amorphous Si3N4 with 4.3 F and 4.3 NH per nm², reaction N-H* + HfCl4 → N-HfCl3* + HCl, 1.16 nm² cell / HSE06-D3(BJ)//r2SCAN+rVV10 (remark: r2SCAN+rVV10 missed its lab check on barriers; its edge-sharing tetrahedra may be unusually reactive; one patch of a glass that a learned potential made; the slab has a lower form) / Ea from the adsorbed state: 1.19 eV / apparent barrier (transition state vs. separated reactants): 0.02 eV
stepped Si(001)-2x1:Cl surface, SB steps, rebonded edge structure, reaction H(g) + Cl* → HCl(g) (abstraction by a radical) at a surface Si atom that is rebonded to a step, 4.73 nm² slab cell / RPBE//r2SCAN+rVV10 (remark: r2SCAN+rVV10 missed its lab check on barriers) / activation barrier from the adsorbed state: 0.21 eV / apparent activation energy (TS relative to the separated reactants): 0.26 eV / reverse reaction barrier relative to the adsorbed product state: 0.87 eV / overall reaction barrier, maximum energy rise from any state to a subsequent state, including product desorption: 0.26 eV
bare TiN(100), reaction Ru(dmbd)(CO)3 → Ru(dmbd)(CO)2* + CO* (Ru(dmbd)(CO)3 = tricarbonyl(2,3-dimethylbutadiene)ruthenium) at a full inhibitor layer of 3-hexyne (bound by hexyne → C6H9* + ½ H2; 2.8 per nm²), 1.78 nm² cell / r2SCAN+rVV10 (remark: not checked against measurements; an unconfirmed saddle; its electronic state is in doubt) / Ea from the adsorbed state: 2.14 eV
α-cristobalite SiO2(101) surface with a single-silanol density of 4.9 nm⁻², reaction O-WF5* + NH3 → O-WF4(NH2)* + HF (co-reactant's ligand exchange; following O-H* + WF6 → O-WF5* + HF; the grafted W is bonded to one O of the surface), 1.63 nm² slab cell / ωB97M-V//r2SCAN+rVV10 (remark: r2SCAN+rVV10 missed its lab check on barriers; a higher saddle may lie on the way; a lower path may exist) / activation barrier from the adsorbed state: 1.23 eV / apparent activation energy (TS relative to the separated reactants): 0.42 eV / reverse barrier from an intermediate: 0.51 eV
Si0.5Ge0.5(100)-2×1 with one H saturating the dangling bond of each dimer atom, etch step (*Si)2(*SiH)Ge(OH) + H2O(g) → (*Si)2Ge(OH)2 + *SiH2 (H2O breaking the Ge-Si dimer bond), Ge site, starting coordination 1 O (1.81 Å) + 3 Si (2.40, 2.42, 2.46 Å), rupture of the 2.46 Å bond, lateral cell area 1.22 nm² / rev-vdW-DF2//r2SCAN+rVV10 (remark: r2SCAN+rVV10 missed its lab check on barriers; one random arrangement of the alloy) / energy barrier from the adsorbed reactants to the transition state: 1.38 eV / E(TS) − E(separated reactants): 0.90 eV / backward activation energy Ea,b: 1.17 eV